DFT results

HfZrO4 in No. 88 by HSE06@PBE => calculated energy gap 6.3 eV
InGa3As2Sb2 in Pm by DFT (LDA) => cell volume per atom 26 Å³ per atom
NaLuO2 in I41/amd by MACE-MPA-0+D3(BJ) (machine-learned potential) => E_f -3.1 eV atom⁻¹
YSc2Al3N6 in No. 8, neutral Al vacancy (VAl) (6-fold site), 24-atom cell, from the pure elements by PET-OMat-S+D3(BJ) (machine-learned potential) => E_f 6.9 eV
orthorhombic PbO, two-dimensional (2D) nanosheet, 2 layers by PBE+D3(BJ) => mean nearest-neighbour distance 2.245 Å, vertical height h between the lowest and highest atoms 8.644 Å, average spacing between neighboring layers 5.917 Å
MoSSe in No. 187, Fe-for-Mo substitution (FeMo) (next to 6 Se), 1 in 8 by rev-vdW-DF2 => cell spin magnetic moment 2.003 μB, largest single-site spin moment (m_max) 1.773 μB
MgSiP2 in No. 166, (10-10) facet, 7.1 Å film by DFT (r2SCAN) (remark: doubtful) => electronic DOS in a window of about ±0.2 eV centered on the Fermi energy 0.252 states/eV per atom
Ta4ZnNiSe10, sheet by MACE-MPA-0 (machine-learned potential) => mixing energy relative to isostructural Ta2NiSe5 and Ta2ZnSe5 sheets 5.318 meV atom⁻¹
SiGe in No. 119, In-for-Si substitution (InSi) (next to 2 Ge and 2 Si), 1 in 15 by DFT (LDA) => calculated maximum bandgap in the neighbourhood of the Fermi energy 0.301 eV, calculated HOMO-LUMO gap 0.000 eV [expt.: Si0.5Ge0.5 (alloy, amorphous): optical gap 1.45 eV (film, hydrogenated a-Si,Ge:H, about 50 at.% Ge, glow discharge, Tauc plot)]
orthorhombic tridymite (SiO2) in No. 20, (1 1 0) facet, 13.1 Å film by DFT (PBEsol) => mean nearest-neighbour distance 1.590 Å, geometric slab thickness excluding atomic radii 11.80 Å, minimum atomic pair distance r_min 1.537 Å
Sc6InGaN8 in No. 71 by DFT (LDA) => ρ_calc 5.414 g/cm^3, mean nearest-neighbour distance 2.187 Å, cell parameter a 6.205 Å, lattice parameter b 6.271 Å, c-axis length 8.929 Å, In–neighbour distance averaged over the 6 closest atoms 2.260 Å
ZnHf2N3I in P4/mmm by DFT (r2SCAN) (remark: doubtful) => electronic DOS in a window of about ±0.4 eV centered on the Fermi energy 0.183 states/eV per atom
CoCuSi2 in No. 31 by DFT (PBE) => electronic DOS in a window of about ±0.2 eV centered on the Fermi energy 0.342 states/eV per atom
TaMoN in No. 129, O-for-N substitution (ON), 1 in 8 by DFT (PBEsol) => substitutional energy -0.7 eV
D022 NbPd3 in I4/mmm, (100) surface, 5.8 Å film by DFT (PBE) (remark: doubtful: it includes the strain energy of another functional's geometry) => surface energy σ 2.0 J m⁻²
Mg2AsCl in No. 160, (11-20) facet, 10.9 Å film by hybrid DFT (HSE06) => calculated smallest direct gap 1.444 eV
PdCo3Si8 in No. 65, neutral Si vacancy (VSi) (next to 4 Co and 6 Si), 24-atom cell by DFT (LDA) => avg. 1NN radial relaxation around the defect (+ outward, − inward) -0.008 Å, maximum host-atom displacement Δr_max 0.149 Å
K2PtSi2 in No. 164 by SCAN (remark: doubtful: it includes the strain energy of another functional's geometry) => E_f -0.1 eV atom⁻¹
Ca2As5P in Cm by DFT (PBEsol) => E_f -0.6 eV atom⁻¹
Ga8P3As3Sb2 in No. 6, neutral As-on-Ga antisite (AsGa) (site 2 of 8), 32-atom cell, from the pure elements by SevenNet-0+D3(BJ) (machine-learned potential) => E_f 1.0 eV
HfZr2TiO8 in P-42m by DFT (PBEsol) => cell parameter a 5.046 Å, c-axis length 5.034 Å
phenacite-type Ge3N4 by HSE06@PBE => calculated maximum bandgap in the neighbourhood of the Fermi energy 3.307 eV, calculated HOMO-LUMO gap 3.307 eV
CuI in No. 156, two-dimensional (2D) nanosheet, 1 layer by hybrid DFT (HSE06) => E_vac − E_VBM 5.6 eV [expt.: CuI (F-43m): ionisation energy 6 eV (photoemission threshold)]
CuAu-ordered InGaSb2 in P-4m2 by DFT (LDA) (remark: doubtful) => G_VRH 20.06 GPa, modulus of elasticity (Hill average) 53.13 GPa, Poisson's ratio from the Hill-averaged bulk and shear moduli 0.324, vL (polycrystal) 3.651 km s⁻¹, aggregate shear-wave velocity VS 1.862 km s⁻¹, elastic Debye temperature θD 198.3 K